{"compound": "Rb₂CoF₆", "space_group": "Fm-3m, no. 225", "system": "at T = 300 K", "method": "r2SCAN+U", "frequency ω at which the normalized cumulative κL of 100 nm grains reaches 50% [1/cm]": 48, "frequency ω at which the normalized cumulative κL of 100 nm grains reaches 90% [1/cm]": 88}
{"compound": "Ba₃CeZrS₆", "space_group": "R-3c, no. 167", "system": "at T = 600 K", "method": "r2SCAN+rVV10", "frequency ω at which the normalized cumulative κL of 100 nm grains reaches 50% [1/cm]": 45, "frequency ω at which the normalized cumulative κL of 100 nm grains reaches 90% [1/cm]": 133}